DFT results

1. Ag6SiWO8 in R3: PET-OMat-S (machine-learned potential) K0 48 GPa
2. double perovskite strontium magnesium tungstate in I4/m, under biaxial strain of +1% in the (001) plane: GGA-PBEsol V/N 12 Å3/atom